First-principles data

Within r2SCAN on HSE06 geometries, a sulfur dopant on an oxygen site in InGaZnO4 (space group P2/m) (Ga and Zn ordered in rows, charge +3, spin 1/2, on the O site with 3 In and 1 Zn at a mean 2.12 Å, about C1 symmetry, nucleus: O with 1 S at 1.63 Å, 1 Ga at 1.98 Å and 1 Zn at 2.19 Å, 1.63 Å from the atom with the most spin) (remark: this charge is never the stable one) is found to have a ¹⁷O CQ of -9.96 MHz and a local spin population from Voronoi analysis of 0.074 electrons.
A pair made of a carbon dopant on an oxygen site and a carbon dopant on an oxygen site in alpha-quartz SiO2 (charge +1, spin 1/2, about C1 symmetry, nucleus: O with 2 Si at 1.57 to 1.64 Å, 2.87 Å from the atom with the most spin) was studied in r2SCAN on HSE06 geometries (remark: this charge is never the stable one), where its ¹⁷O CQ equals -4.64 MHz and its local spin population from Voronoi analysis equals 0.040 electrons.
Within r2SCAN on HSE06 geometries, a pair made of an oxygen monovacancy and an indium dopant on a hafnium site in m-HfO2 (charge -2, spin 1/2, on the O site with 3 Hf at a mean 2.08 Å, about C1 symmetry, nucleus: O with 3 Hf at 2.04 to 2.14 Å, 3.78 Å from the atom with the most spin) is found to have a ¹⁷O CQ of 1.06 MHz and a local spin population from Voronoi analysis of 0.018 electrons.
Within r2SCAN on HSE06 geometries, nitrogen at an interstitial site in corundum (Al2O3) (charge +2, spin 1/2, about C1 symmetry, nucleus: O with 1 N at 1.33 Å and 3 Al at 1.90 to 2.13 Å, 1.33 Å from the atom with the most spin) (remark: a lower, rearranged state exists) is found to have a ¹⁷O CQ of -11.2 MHz and a local spin population from Voronoi analysis of 0.099 electrons.
Cu on Zr's site in monoclinic ZrO2 (space group P21/c) (charge 0, spin 1/2, about C1 symmetry, nucleus: O with 3 Zr at 2.08 to 2.18 Å and 1 O at 2.38 Å, 2.38 Å from the atom with the most spin) was studied in r2SCAN on HSE06 geometries, where its ¹⁷O CQ equals -2.69 MHz and its local spin population from Voronoi analysis equals 0.191 electrons.
An oxygen monovacancy in rutile (TiO2) (charge +1, spin 1/2, about Cs symmetry, nucleus: O with 3 Ti at 1.87 to 2.05 Å, 2.05 Å from the atom with the most spin) was studied in r2SCAN on HSE06 geometries (remark: the defect's images may have set the spin's place; its structure isn't quite that of the measured centre), where its ¹⁷O CQ equals 1.65 MHz and its local spin population from Voronoi analysis equals 0.010 electrons.